Simulation summary

HSE06 predicts that Ni3Si [Pm-3m] (-2% biaxial strain in the (110) plane) has an average volume per atom of 10 Å3/atom.